Relaxed structures from a DFT study of these cases:
- a regular Si-Si bond with added NH near the interface of SiO2 on relaxed Si0.25Ge0.75(001)
- a regular Si-Si bond near the interface of SiO2 on relaxed Si0.25Ge0.75(001)

They can include metastable forms and reference structures, such as a clean host or a free molecule. Learned potentials proposed many of the starting structures, and made any amorphous part.

A periodic cell (Ge70H5NO72Si66, charge -2), relaxed in r2SCAN:
214
Lattice="11.2212 0 0 0 11.2212 0 0.0683 0.5976 30.4881" pbc="T T T"
O 10.63 5.53 0.018
O 11.099 0.294 0.336
O 5.291 9.286 0.446
O 3.534 11.141 0.396
Ge 6.627 1.13 0.528
Ge 1.647 7.428 0.49
H 6.598 4.538 0.592
N 5.947 5.329 0.618
Si 4.454 4.487 0.673
Si 7.036 6.647 0.678
Si 0.946 1.451 0.805
Si 10.061 10.341 0.844
Si 9.679 4.521 0.873
Si 5.886 8.408 1.705
Si 2.729 0.343 1.804
Ge 2.817 5.774 1.855
Ge 8.324 0.164 2.033
Ge 5.505 2.774 1.984
Ge 0.089 8.637 1.976
Ge 11.032 3.011 2.081
Ge 8.453 5.81 2.35
Ge 4.305 7.208 3.219
Ge 7.04 9.801 3.341
Ge 1.585 10.003 3.308
Ge 4.094 1.476 3.419
Ge 1.415 4.371 3.352
Ge 9.693 1.585 3.508
Ge 6.99 4.2 3.47
Ge 9.943 7.277 3.514
Ge 0.037 0.134 4.737
Ge 5.584 5.727 4.744
Si 2.939 8.588 4.712
Ge 5.589 11.259 4.731
Si 2.809 2.992 4.76
Ge 0.063 5.759 4.84
Si 8.483 8.606 4.833
Si 8.403 2.96 4.937
Ge 1.425 1.586 6.146
Si 4.183 4.356 6.15
Ge 7.059 7.145 6.136
Ge 1.512 7.215 6.136
Ge 6.995 1.494 6.179
Si 9.842 4.355 6.208
Si 4.233 9.92 6.173
Si 9.855 9.982 6.168
Ge 5.654 8.575 7.542
Ge 2.85 11.353 7.543
Ge 0.024 2.981 7.572
Ge 5.587 2.958 7.55
Ge 2.862 5.772 7.564
Ge 8.458 5.75 7.584
Ge 0.037 8.592 7.554
Ge 8.478 11.364 7.566
Ge 4.205 1.569 9.011
Ge 9.845 1.575 9.004
Ge 7.05 4.322 8.997
Ge 1.451 4.363 8.996
Ge 4.252 7.186 8.994
Ge 9.837 7.194 9.005
Ge 1.459 9.96 9.013
Ge 7.069 9.958 8.985
Si 2.857 3 10.397
Si 8.479 2.971 10.393
Ge 5.634 5.75 10.394
Ge 11.232 5.751 10.404
Si 2.879 8.589 10.393
Si 8.453 8.601 10.39
Ge 0.046 11.38 10.412
Ge 5.655 11.382 10.401
Si 9.838 9.963 11.741
Ge 1.474 1.621 11.8
Ge 7.094 1.599 11.807
Si 9.829 4.343 11.779
Si 4.233 4.362 11.779
Ge 1.476 7.161 11.76
Ge 7.052 7.193 11.774
Si 4.248 9.972 11.758
Ge 11.209 8.552 13.094
Ge 2.932 11.407 13.144
Ge 0.039 3.032 13.213
Ge 5.682 3.066 13.179
Ge 2.85 5.719 13.21
Ge 8.442 5.737 13.159
Ge 5.609 8.589 13.187
Ge 8.519 11.378 13.186
Ge 1.415 9.978 14.425
Ge 4.359 1.615 14.594
Ge 9.871 1.622 14.642
Ge 9.861 7.1 14.57
Ge 4.159 7.206 14.638
Ge 7.118 9.928 14.584
Ge 1.469 4.35 14.737
Ge 7.013 4.473 14.711
Si 8.544 8.534 15.946
Si 2.681 8.613 15.931
Si 8.45 3.035 15.997
Ge 0.109 11.361 15.972
Ge 5.793 11.38 16.003
Si 2.907 2.885 16.06
Ge 0.051 5.843 16.151
Ge 5.589 5.953 16.151
Ge 3.803 10.387 17.038
Si 2.074 0.868 17.139
Si 10.339 9.518 17.118
Si 7.24 1.563 17.346
Si 0.854 7.861 17.271
Si 4.281 4.324 17.385
Si 7.082 7.417 17.445
Ge 9.926 4.231 17.496
H 10.935 3.197 18.026
O 8.445 0.937 18.325
O 7.738 6.299 18.433
Si 5.577 2.699 18.523
O 3.321 5.111 18.527
O 6.536 8.581 18.501
H 4 10.037 18.512
O 9.919 9.955 18.666
O 1.895 0.825 18.81
O 1.066 7.747 18.932
O 4.404 1.65 19.022
Si 8.909 5.532 19.235
Si 9.043 11.102 19.386
Si 2.957 1.62 19.734
O 0.915 5.26 19.702
Si 2.404 4.654 19.779
O 9.966 6.652 19.786
O 2.291 3.071 19.884
O 6.282 3.22 19.896
Si 0.346 6.752 19.982
Si 6.7 9.183 19.989
O 7.759 10.395 20.093
O 10.011 0.635 20.475
O 5.258 9.723 20.537
O 8.201 4.87 20.556
Si 6.752 4.287 20.985
O 7.17 8.022 21.047
O 5.618 5.44 21.07
O 3.202 1.022 21.207
O 3.012 5.142 21.189
O 4.01 7.527 21.286
O 0.667 7.222 21.497
Si 4.255 5.99 21.722
Si 4.454 9.008 21.754
Si 10.582 11.474 21.944
O 3.152 9.835 22.209
O 10.035 9.974 22.183
O 0.967 11.429 22.196
O 6.875 3.496 22.382
Si 2.576 11.347 22.378
Si 6.946 7.992 22.651
O 9.958 1.266 23.032
O 5.553 8.797 22.959
Si 0.498 6.946 23.072
O 6.877 6.484 23.215
O 4.244 5.847 23.335
O 10.958 5.549 23.354
O 8.169 8.651 23.429
Si 9.67 9.175 23.524
O 3.099 0.64 23.824
O 1.926 6.974 23.807
O 10.796 8.067 23.77
Si 6.59 3.031 23.892
O 5.21 2.211 24.031
O 7.729 1.97 24.329
Si 9.341 1.976 24.34
O 9.8 3.501 24.315
Si 3.202 6.283 24.497
Si 10.111 5.031 24.63
Si 7.152 5.909 24.709
O 6.595 4.384 24.802
O 9.633 10.138 24.786
Si 4.112 1.363 24.863
O 8.757 5.876 24.887
O 2.791 4.964 25.316
O 3.89 7.36 25.481
O 9.841 1.278 25.716
O 3.247 2.417 25.714
O 6.467 6.916 25.792
O 4.8 11.548 25.918
O 11.002 5.136 25.964
Si 10.225 10.955 26.007
O 0.614 10.786 26.092
Si 3.263 3.869 26.399
Si 5.132 7.555 26.502
O 5.213 9.132 26.874
O 4.711 4.244 27.006
Si 4.513 10.568 27.196
O 2.902 10.425 27.315
O 9.587 10.352 27.365
Si 1.432 11.039 27.476
O 2.239 3.839 27.622
Si 10.761 5.081 27.556
O 1.356 1.394 27.761
O 9.245 5.563 27.877
O 4.878 6.726 27.873
O 10.979 3.565 28.12
O 0.623 6.103 28.207
Si 5.164 5.167 28.266
Si 1.21 2.87 28.38
O 6.762 4.948 28.413
O 5.019 11.161 28.627
Si 10.319 9.758 28.687
O 0.649 10.266 28.661
O 10.406 8.156 28.765
Si 8.116 5.578 29.037
Si 0.228 7.089 29.444
O 4.278 4.729 29.552
O 7.849 7.077 29.659
H 7.343 2.376 29.794
O 1.558 2.804 29.942
O 9.497 10.323 29.946
O 8.642 4.586 30.235
Si 5.064 11.335 30.271
H 2.748 9.037 30.482

A periodic cell (Ge70H5NO72Si66), relaxed in r2SCAN:
214
Lattice="11.2212 0 0 0 11.2212 0 0.0683 0.5976 30.4881" pbc="T T T"
O 10.631 5.547 0.075
O 11.134 0.331 0.343
N 5.469 6.003 0.354
O 3.586 11.16 0.416
Ge 6.689 1.19 0.475
Ge 1.657 7.42 0.481
O 5.363 9.326 0.47
Si 4.497 4.609 0.612
Si 7.029 6.667 0.665
Si 0.984 1.488 0.803
Si 10.09 10.378 0.822
Si 9.692 4.491 0.88
Si 6.007 8.502 1.746
Si 2.773 0.385 1.804
Ge 5.67 2.951 1.884
Ge 2.797 5.758 1.879
Ge 8.358 0.222 2.016
Ge 0.109 8.662 1.959
Ge 11.074 3.032 2.107
Ge 8.391 5.742 2.321
Ge 4.326 7.256 3.185
Ge 4.171 1.638 3.312
Ge 1.599 10.038 3.306
Ge 1.398 4.424 3.387
Ge 9.876 7.302 3.435
Ge 7.061 9.929 3.377
Ge 9.717 1.618 3.509
Ge 6.997 4.234 3.539
Ge 0.043 0.15 4.736
Ge 5.576 0.152 4.716
Si 2.947 8.613 4.697
Si 2.822 3.03 4.753
Ge 5.559 5.779 4.753
Ge 11.228 5.817 4.821
Si 8.48 8.647 4.824
Si 8.422 2.972 4.953
Ge 1.44 1.608 6.127
Ge 1.496 7.248 6.116
Ge 7.058 7.188 6.125
Si 4.226 9.982 6.136
Ge 7.001 1.534 6.196
Si 4.184 4.388 6.157
Si 9.834 4.398 6.206
Si 9.867 10 6.171
Ge 2.844 0.162 7.535
Ge 5.633 8.612 7.527
Ge 8.467 0.147 7.572
Ge 0.023 2.998 7.557
Ge 5.589 2.993 7.554
Ge 2.83 5.79 7.555
Ge 8.443 5.785 7.578
Ge 0.042 8.613 7.554
Ge 4.205 1.591 8.997
Ge 9.843 1.592 8.991
Ge 1.439 4.375 8.99
Ge 7.043 4.357 8.992
Ge 4.228 7.214 8.97
Ge 9.835 7.212 8.992
Ge 1.455 9.989 9.001
Ge 7.055 9.969 8.986
Si 2.842 3.006 10.387
Si 8.468 2.985 10.378
Ge 5.606 5.772 10.38
Ge 11.215 5.752 10.393
Si 2.859 8.598 10.387
Si 8.437 8.602 10.383
Ge 0.023 11.389 10.412
Ge 5.638 11.39 10.393
Si 9.807 9.972 11.736
Ge 1.464 1.623 11.791
Ge 7.083 1.609 11.783
Si 9.821 4.34 11.773
Si 4.209 4.378 11.762
Ge 1.451 7.166 11.75
Ge 7.033 7.196 11.764
Si 4.241 9.974 11.751
Ge 8.423 5.734 13.139
Ge 11.18 8.551 13.082
Ge 2.907 11.396 13.145
Ge 11.242 3.018 13.211
Ge 5.655 3.063 13.154
Ge 2.824 5.724 13.199
Ge 5.59 8.582 13.184
Ge 8.483 11.373 13.179
Ge 1.393 9.965 14.411
Ge 9.835 7.095 14.55
Ge 4.341 1.614 14.572
Ge 9.843 1.607 14.629
Ge 4.143 7.193 14.629
Ge 7.087 9.925 14.577
Ge 1.448 4.348 14.723
Ge 7 4.467 14.678
Si 8.508 8.529 15.932
Si 2.666 8.601 15.91
Ge 0.084 11.351 15.947
Si 2.884 2.877 16.041
Si 8.43 3.024 15.982
Ge 5.758 11.372 15.991
Ge 11.242 5.822 16.131
Ge 5.566 5.924 16.139
Ge 3.773 10.375 17.026
Si 2.041 0.864 17.122
Si 10.313 9.513 17.102
Si 7.218 1.551 17.333
Si 0.839 7.838 17.251
Si 4.268 4.299 17.379
Si 7.065 7.383 17.434
Ge 9.91 4.207 17.484
H 10.935 3.163 17.956
O 8.421 0.896 18.278
O 7.744 6.26 18.388
Si 5.554 2.669 18.536
O 3.306 5.081 18.504
O 6.504 8.535 18.479
H 3.977 10.021 18.496
O 9.899 9.936 18.645
O 1.864 0.806 18.782
O 1.034 7.714 18.901
O 4.37 1.614 18.979
Si 8.894 5.499 19.229
Si 9.015 11.08 19.371
Si 2.932 1.588 19.72
O 0.904 5.231 19.664
Si 2.391 4.627 19.765
O 9.953 6.618 19.765
O 2.277 3.044 19.851
O 6.242 3.177 19.913
Si 0.333 6.717 19.969
Si 6.669 9.151 19.971
O 7.721 10.372 20.047
O 9.979 0.617 20.453
O 8.175 4.827 20.527
O 5.225 9.691 20.504
Si 6.728 4.258 20.99
O 7.158 8.005 21.031
O 5.606 5.422 21.051
O 3.188 0.991 21.183
O 3.003 5.114 21.167
O 3.987 7.503 21.261
O 0.67 7.178 21.476
Si 4.242 5.971 21.706
Si 4.427 8.984 21.735
Si 10.561 11.461 21.929
O 3.123 9.811 22.184
O 10.026 9.957 22.158
O 0.95 11.428 22.172
O 6.862 3.477 22.386
Si 2.557 11.326 22.366
Si 6.934 7.989 22.642
O 5.532 8.782 22.933
O 9.93 1.251 23.013
Si 0.497 6.912 23.057
O 6.88 6.48 23.205
O 10.974 5.508 23.348
O 4.237 5.832 23.317
O 8.146 8.674 23.415
Si 9.665 9.157 23.503
O 10.77 8.024 23.725
O 3.098 0.616 23.805
O 1.923 6.958 23.798
Si 6.582 3.017 23.902
O 5.201 2.196 24.044
O 7.722 1.959 24.337
Si 9.335 1.957 24.336
O 9.804 3.478 24.321
Si 3.206 6.275 24.485
Si 10.117 5.009 24.626
Si 7.159 5.899 24.698
O 6.592 4.38 24.797
O 9.687 10.106 24.774
Si 4.1 1.337 24.858
O 8.764 5.861 24.872
O 2.818 4.956 25.316
O 3.9 7.361 25.458
O 9.845 1.252 25.703
O 3.22 2.388 25.703
O 6.477 6.906 25.786
O 4.781 11.52 25.92
O 11.001 5.128 25.966
Si 10.248 10.937 25.999
O 0.639 10.796 26.118
Si 3.27 3.841 26.385
Si 5.135 7.534 26.489
O 5.214 9.104 26.908
O 4.729 4.172 27.004
Si 4.522 10.55 27.209
O 9.6 10.329 27.354
O 2.917 10.405 27.373
Si 1.449 11.03 27.507
O 2.248 3.841 27.612
Si 10.756 5.057 27.555
O 1.393 1.38 27.825
O 4.872 6.668 27.842
O 9.234 5.517 27.887
O 10.991 3.544 28.122
Si 5.169 5.113 28.249
O 0.596 6.088 28.233
Si 1.23 2.875 28.385
O 6.755 4.897 28.477
O 5.056 11.159 28.636
Si 10.318 9.757 28.686
O 0.652 10.248 28.681
O 10.382 8.156 28.812
Si 8.128 5.508 29.066
Si 0.206 7.08 29.459
O 4.296 4.678 29.555
H 7.446 2.348 29.724
O 7.891 7.002 29.703
O 9.505 10.366 29.939
O 1.58 2.862 29.956
O 8.685 4.518 30.249
H 4.984 7.294 30.337
Si 5.109 11.361 30.268
H 2.779 9.015 30.483

A periodic cell (Ge70H5NO72Si66, charge -1, net moment 1 μB), relaxed in r2SCAN:
214
Lattice="11.2212 0 0 0 11.2212 0 0.0683 0.5976 30.4881" pbc="T T T"
H 2.708 8.395 0.003
O 10.62 5.533 0.083
O 11.12 0.324 0.342
N 5.461 5.984 0.36
O 3.577 11.142 0.413
Ge 6.685 1.169 0.493
Ge 1.653 7.406 0.506
O 5.356 9.306 0.487
Si 4.491 4.588 0.63
Si 7.021 6.648 0.679
Si 0.975 1.472 0.815
Si 10.087 10.366 0.84
Si 9.688 4.475 0.898
Si 2.768 0.374 1.805
Si 6.004 8.483 1.765
Ge 5.669 2.937 1.895
Ge 2.794 5.74 1.901
Ge 8.355 0.204 2.037
Ge 0.108 8.656 1.978
Ge 11.071 3.016 2.123
Ge 8.384 5.726 2.336
Ge 4.326 7.24 3.206
Ge 4.162 1.625 3.315
Ge 1.604 10.031 3.318
Ge 1.394 4.406 3.409
Ge 9.872 7.288 3.449
Ge 7.057 9.909 3.397
Ge 9.714 1.603 3.529
Ge 6.992 4.215 3.559
Ge 5.574 0.143 4.724
Si 2.95 8.604 4.713
Ge 0.047 0.14 4.755
Si 2.824 3.017 4.766
Ge 5.561 5.765 4.775
Ge 11.228 5.806 4.837
Si 8.479 8.633 4.842
Si 8.422 2.959 4.975
Ge 1.443 1.598 6.146
Ge 1.496 7.239 6.128
Ge 7.06 7.174 6.146
Ge 6.998 1.518 6.211
Si 4.182 4.375 6.173
Si 9.838 4.384 6.226
Si 4.234 9.97 6.152
Si 9.866 9.989 6.185
Ge 5.645 8.609 7.539
Ge 2.848 0.148 7.554
Ge 0.032 2.994 7.574
Ge 5.589 2.98 7.572
Ge 2.836 5.785 7.564
Ge 8.447 5.771 7.598
Ge 0.042 8.603 7.572
Ge 8.474 11.364 7.581
Ge 4.206 1.58 9.02
Ge 9.846 1.583 9.004
Ge 7.047 4.344 9.013
Ge 1.447 4.372 9.009
Ge 4.236 7.207 8.982
Ge 9.837 7.203 9.015
Ge 1.459 9.976 9.023
Ge 7.064 9.966 9.001
Si 2.849 3.003 10.407
Si 8.476 2.976 10.397
Ge 11.223 5.75 10.415
Ge 5.613 5.765 10.398
Si 2.87 8.591 10.403
Si 8.443 8.6 10.402
Ge 0.032 11.386 10.426
Ge 5.648 11.385 10.414
Ge 1.469 1.619 11.808
Ge 7.089 1.605 11.807
Si 9.824 4.34 11.789
Si 4.221 4.368 11.784
Ge 1.465 7.163 11.769
Ge 7.04 7.191 11.781
Si 4.245 9.97 11.767
Si 9.822 9.966 11.752
Ge 11.193 8.548 13.103
Ge 11.249 3.019 13.225
Ge 5.671 3.066 13.183
Ge 2.837 5.718 13.216
Ge 8.43 5.731 13.163
Ge 5.598 8.581 13.199
Ge 2.921 11.401 13.155
Ge 8.499 11.371 13.194
Ge 1.406 9.967 14.428
Ge 4.351 1.612 14.597
Ge 9.856 1.608 14.648
Ge 9.846 7.093 14.575
Ge 4.151 7.193 14.647
Ge 7.101 9.923 14.594
Ge 1.46 4.345 14.74
Ge 7.008 4.467 14.716
Si 2.672 8.6 15.931
Si 8.44 3.022 16.005
Si 8.523 8.526 15.951
Ge 0.096 11.349 15.971
Ge 5.776 11.372 16.011
Si 2.896 2.876 16.063
Ge 11.255 5.824 16.151
Ge 5.576 5.93 16.162
Ge 3.787 10.373 17.043
Si 2.057 0.861 17.141
Si 10.325 9.508 17.121
Si 0.845 7.838 17.27
Si 7.232 1.546 17.354
Si 4.275 4.302 17.395
Ge 9.922 4.207 17.502
Si 7.074 7.393 17.453
H 10.938 3.169 18.007
O 8.439 0.913 18.319
O 7.744 6.271 18.422
Si 5.566 2.673 18.539
O 3.316 5.087 18.531
O 6.524 8.549 18.507
H 3.989 10.018 18.514
O 9.913 9.938 18.667
O 1.878 0.809 18.807
O 1.05 7.716 18.926
O 4.387 1.619 19.008
Si 8.903 5.504 19.242
Si 9.035 11.084 19.392
Si 2.947 1.592 19.738
O 0.912 5.231 19.696
Si 2.401 4.629 19.786
O 9.961 6.621 19.79
O 2.291 3.046 19.885
O 6.259 3.184 19.918
Si 0.342 6.721 19.986
Si 6.692 9.16 19.996
O 7.746 10.377 20.085
O 10.002 0.616 20.48
O 5.249 9.7 20.537
O 8.19 4.833 20.55
Si 6.743 4.257 20.999
O 5.618 5.419 21.073
O 7.173 8.008 21.056
O 3.199 0.99 21.205
O 3.011 5.119 21.192
O 4.007 7.504 21.28
O 0.675 7.184 21.497
Si 4.255 5.97 21.724
Si 4.446 8.984 21.756
Si 10.578 11.455 21.952
O 3.14 9.806 22.207
O 10.037 9.951 22.183
O 0.964 11.416 22.201
O 6.871 3.471 22.396
Si 2.573 11.321 22.383
Si 6.946 7.984 22.662
O 9.951 1.245 23.04
O 5.545 8.777 22.961
Si 0.502 6.91 23.074
O 6.889 6.473 23.223
O 4.25 5.832 23.335
O 10.975 5.508 23.363
O 8.159 8.662 23.442
Si 9.675 9.152 23.526
O 3.11 0.608 23.825
O 1.928 6.948 23.817
O 10.782 8.022 23.755
Si 6.592 3.009 23.91
O 5.213 2.186 24.059
O 7.734 1.952 24.347
O 9.813 3.474 24.344
Si 9.346 1.952 24.355
Si 3.211 6.263 24.501
Si 10.123 5.007 24.644
Si 7.163 5.89 24.714
O 6.6 4.369 24.81
O 9.687 10.106 24.794
Si 4.114 1.328 24.876
O 8.767 5.854 24.891
O 2.821 4.938 25.321
O 3.898 7.344 25.483
O 9.849 1.248 25.727
O 3.236 2.376 25.724
O 6.478 6.894 25.802
O 4.796 11.509 25.935
O 11.008 5.131 25.982
Si 10.252 10.932 26.02
O 0.643 10.788 26.13
Si 3.275 3.832 26.4
Si 5.138 7.521 26.509
O 5.218 9.092 26.917
O 4.732 4.174 27.016
Si 4.529 10.538 27.224
O 9.605 10.321 27.372
O 2.922 10.396 27.375
Si 1.454 11.02 27.519
O 2.249 3.83 27.623
Si 10.758 5.049 27.571
O 1.399 1.371 27.832
O 9.235 5.504 27.899
O 4.877 6.66 27.863
O 10.991 3.53 28.121
Si 5.172 5.104 28.271
O 0.6 6.073 28.252
Si 1.231 2.864 28.397
O 6.758 4.883 28.486
O 5.06 11.141 28.649
Si 10.324 9.744 28.704
O 0.658 10.238 28.692
O 10.389 8.143 28.816
Si 8.13 5.492 29.082
Si 0.208 7.067 29.48
O 4.294 4.658 29.566
H 7.439 2.317 29.735
O 7.888 6.985 29.715
O 1.571 2.851 29.966
O 9.506 10.347 29.954
O 8.688 4.498 30.259
Si 5.107 11.342 30.286
H 4.963 7.29 30.381

A periodic cell (Ge70H5NO72Si66, charge -2), relaxed in r2SCAN:
214
Lattice="11.2212 0 0 0 11.2212 0 0.0683 0.5976 30.4881" pbc="T T T"
H 2.697 8.379 -0.002
O 10.601 5.526 0.077
O 11.101 0.318 0.325
N 5.449 5.965 0.348
O 3.562 11.13 0.393
Ge 6.676 1.153 0.495
Ge 1.643 7.396 0.518
O 5.343 9.291 0.488
Si 4.479 4.569 0.632
Si 7.007 6.633 0.677
Si 0.96 1.46 0.809
Si 10.078 10.357 0.843
Si 9.677 4.465 0.901
Si 2.757 0.369 1.79
Si 5.999 8.469 1.766
Ge 5.667 2.93 1.888
Ge 2.787 5.726 1.905
Ge 8.347 0.191 2.039
Ge 0.101 8.655 1.982
Ge 11.064 3.005 2.121
Ge 8.371 5.716 2.336
Ge 4.322 7.228 3.21
Ge 4.151 1.62 3.302
Ge 1.606 10.03 3.313
Ge 1.385 4.393 3.413
Ge 9.864 7.281 3.45
Ge 7.051 9.892 3.4
Ge 9.707 1.593 3.531
Ge 6.982 4.203 3.565
Ge 5.57 0.14 4.713
Si 2.951 8.6 4.711
Ge 0.048 0.137 4.755
Si 2.823 3.012 4.76
Ge 5.561 5.759 4.781
Ge 11.225 5.799 4.835
Si 8.476 8.627 4.844
Si 8.42 2.953 4.98
Ge 1.445 1.596 6.147
Ge 1.494 7.236 6.124
Ge 6.993 1.508 6.21
Si 4.177 4.369 6.173
Si 9.839 4.376 6.229
Ge 7.058 7.169 6.153
Si 4.238 9.965 6.15
Si 9.863 9.985 6.183
Ge 5.654 8.616 7.536
Ge 0.04 2.998 7.574
Ge 5.586 2.975 7.574
Ge 2.84 5.788 7.559
Ge 8.45 5.765 7.603
Ge 0.04 8.601 7.572
Ge 2.85 11.362 7.554
Ge 8.48 11.366 7.575
Ge 4.205 1.577 9.025
Ge 9.85 1.584 9.002
Ge 7.047 4.339 9.016
Ge 1.453 4.377 9.012
Ge 4.242 7.208 8.979
Ge 9.837 7.203 9.02
Ge 1.461 9.971 9.026
Ge 7.07 9.97 9.001
Si 2.855 3.007 10.411
Si 8.482 2.976 10.399
Ge 5.619 5.766 10.398
Ge 11.229 5.756 10.419
Si 2.879 8.592 10.403
Si 8.448 8.606 10.406
Ge 0.041 11.39 10.422
Ge 5.655 11.389 10.417
Ge 1.472 1.623 11.809
Ge 7.094 1.608 11.816
Si 9.826 4.348 11.79
Si 4.232 4.368 11.789
Ge 1.476 7.167 11.771
Ge 7.046 7.194 11.782
Si 4.248 9.975 11.767
Si 9.836 9.968 11.751
Ge 11.204 8.553 13.106
Ge 0.034 3.03 13.223
Ge 5.683 3.075 13.193
Ge 2.849 5.721 13.219
Ge 8.434 5.736 13.17
Ge 5.605 8.588 13.198
Ge 2.932 11.412 13.15
Ge 8.514 11.377 13.194
Ge 1.416 9.977 14.431
Ge 4.36 1.615 14.603
Ge 9.857 7.099 14.582
Ge 7.115 9.927 14.595
Ge 9.868 1.618 14.652
Ge 1.471 4.349 14.743
Ge 7.014 4.473 14.734
Ge 4.159 7.202 14.651
Si 2.677 8.607 15.938
Si 8.448 3.027 16.01
Si 8.54 8.53 15.956
Ge 0.105 11.355 15.98
Ge 5.792 11.379 16.013
Si 2.907 2.882 16.068
Ge 0.045 5.834 16.156
Ge 5.586 5.944 16.167
Ge 3.8 10.381 17.044
Si 2.07 0.865 17.145
Si 10.337 9.509 17.125
Si 0.85 7.847 17.276
Si 7.245 1.549 17.359
Si 4.282 4.311 17.395
Ge 9.931 4.217 17.505
Si 7.083 7.409 17.456
H 10.939 3.183 18.037
O 8.454 0.934 18.341
O 7.743 6.288 18.439
Si 5.577 2.682 18.528
O 3.325 5.099 18.54
O 6.542 8.57 18.517
H 3.999 10.03 18.519
O 9.925 9.947 18.675
O 1.891 0.817 18.816
O 1.065 7.728 18.937
O 4.403 1.631 19.023
Si 8.911 5.516 19.241
Si 9.051 11.095 19.398
Si 2.96 1.602 19.741
O 0.918 5.239 19.709
Si 2.409 4.638 19.789
O 9.968 6.632 19.8
O 2.3 3.055 19.901
O 6.279 3.195 19.907
Si 0.349 6.731 19.988
Si 6.711 9.175 20.003
O 7.767 10.388 20.105
O 10.021 0.621 20.491
O 8.203 4.846 20.559
O 5.268 9.714 20.551
Si 6.756 4.262 20.992
O 5.627 5.42 21.078
O 7.183 8.015 21.062
O 3.207 0.997 21.211
O 3.015 5.129 21.2
O 4.024 7.509 21.283
O 0.677 7.195 21.504
Si 4.264 5.974 21.724
Si 4.462 8.989 21.759
Si 10.591 11.454 21.959
O 3.153 9.807 22.21
O 10.045 9.953 22.193
O 0.976 11.409 22.211
O 6.878 3.47 22.39
Si 2.585 11.321 22.384
Si 6.954 7.983 22.665
O 5.555 8.778 22.97
O 9.97 1.246 23.051
Si 0.505 6.914 23.076
O 6.892 6.472 23.223
O 4.258 5.836 23.337
O 10.972 5.513 23.363
O 8.169 8.652 23.45
Si 9.681 9.152 23.533
O 3.12 0.603 23.829
O 1.93 6.943 23.819
O 10.793 8.028 23.769
Si 6.6 3.007 23.902
O 5.224 2.179 24.056
O 7.743 1.952 24.342
Si 9.356 1.953 24.361
O 9.822 3.476 24.352
Si 3.213 6.256 24.5
Si 10.126 5.011 24.646
Si 7.163 5.886 24.713
O 6.603 4.364 24.806
O 9.677 10.11 24.798
Si 4.125 1.322 24.877
O 8.767 5.852 24.892
O 2.822 4.926 25.312
O 3.895 7.334 25.488
O 9.849 1.249 25.735
O 3.247 2.37 25.723
O 6.476 6.886 25.802
O 4.807 11.503 25.935
O 11.011 5.142 25.982
Si 10.249 10.931 26.025
O 0.639 10.78 26.124
Si 3.277 3.827 26.399
Si 5.136 7.511 26.512
O 5.219 9.084 26.91
O 4.731 4.176 27.012
Si 4.53 10.53 27.222
O 9.604 10.318 27.375
O 2.921 10.389 27.358
Si 1.454 11.012 27.513
O 2.246 3.821 27.616
Si 10.755 5.045 27.571
O 1.4 1.364 27.817
O 9.23 5.494 27.894
O 4.877 6.654 27.866
O 10.987 3.518 28.1
Si 5.17 5.097 28.278
O 0.599 6.06 28.259
Si 1.225 2.855 28.389
O 6.757 4.872 28.479
O 5.057 11.125 28.645
Si 10.325 9.735 28.706
O 0.659 10.232 28.685
O 10.393 8.133 28.801
Si 8.127 5.481 29.083
Si 0.206 7.06 29.486
O 4.286 4.641 29.561
H 7.428 2.286 29.728
O 7.88 6.973 29.71
O 1.555 2.842 29.956
O 9.504 10.328 29.954
O 8.686 4.483 30.252
Si 5.1 11.329 30.288
H 4.939 7.284 30.406
